First-principles data

rock-salt scandium monoselenide, +1.5% axial strain in the [110] direction; GGA-PBEsol; density of states within about 0.2 eV of the Fermi level: 0.591 states/eV per atom; mean Fermi velocity: 6.614 10⁵ m/s; Drude plasma energy (mean over directions): 6.042 eV; resistivity times mean free path, ρλ (mean over directions): 9.520 10⁻¹⁶ Ω m²; energy relative to the unstrained cell: 1.175 meV/atom; uniaxial stress, positive in tension: 1.246 GPa